Computed values

We ran DFT (r2SCAN) on Co3S4 (Fd-3m) and found that its DOS near EF (about ±0.4 eV) is 0.646 states/eV per atom.
When NbTa (Pm-3m) is calculated with DFT (r2SCAN), the DOS near EF (about ±0.4 eV) is 1.307 states/eV per atom, the Voigt–Reuss–Hill shear modulus is 49.87 GPa, the Hill Young's modulus EH is 137.6 GPa, the mixing energy relative to Nb and Ta in the Im-3m structure is 2.124 meV atom⁻¹, the polycrystalline Poisson's ratio ν (Hill average) is 0.379 and the isotropic aggregate VP is 4.512 km s⁻¹.